Simulation summary

With r2SCAN+D3(BJ), we obtain for ordered Cs₀.₂₅Rb₁.₇₅Te (space group Pm, #6) (remark: doubtful: it includes the strain energy of another functional's geometry) a ΔH_mix relative to Cs₂Te (Pnma) and Rb₂Te (Pnma) of 10.06 meV/atom.